r²SCAN run on rhombohedral Ba4YPd3O12 (R-3m) finished: computed whole band gap of the insulating spin = 2.26 eV
r²SCAN run on AgMnTeO6 (P-31c) finished: computed whole band gap of the insulating spin = 1.78 eV
r2SCAN+rVV10 run on Rb4CrNp3S8 (R-3m) finished: computed whole band gap of the insulating spin = 3.02 eV
r²SCAN run on BaCuPu2N4 (Cmcm) finished: computed whole band gap of the insulating spin = 1.58 eV
r²SCAN run on orthorhombic RaCe2EuO6 (Pmc21) finished: computed whole band gap of the insulating spin = 2.98 eV
r²SCAN run on triclinic rubidium sesquioxide (P1) finished: computed whole band gap of the insulating spin = 4.00 eV
r²SCAN run on tetragonal Na4PaO5 (I4/m) finished: computed whole band gap of the insulating spin = 4.01 eV
r²SCAN run on cubic In5S8 (F-43m) finished: computed whole band gap of the insulating spin = 1.31 eV
r2SCAN+U run on triclinic Cu2MnTi3(PO4)6 (P1) finished: computed whole band gap of the insulating spin = 2.23 eV
r2SCAN+rVV10 run on orthorhombic CsEuMgS3 (Cmcm) finished: computed whole band gap of the insulating spin = 3.87 eV
r²SCAN run on orthorhombic KNiNp2S4 (Cmcm) finished: computed whole band gap of the insulating spin = 1.04 eV
r²SCAN run on Ag6HgF12 (R-3) finished: computed whole band gap of the insulating spin = 2.25 eV
r²SCAN run on hexagonal ZrNb3S6 (P6322) finished: computed whole band gap of the insulating spin = 0.39 eV
r2SCAN+U run on trigonal PbCoPtO6 (P-31c) finished: computed whole band gap of the insulating spin = 0.48 eV
r2SCAN+rVV10 run on Y7OsBr12 (R-3) finished: computed whole band gap of the insulating spin = 0.39 eV
r2SCAN+U run on monoclinic Mn2OF3 (C2/m) finished: computed whole band gap of the insulating spin = 2.57 eV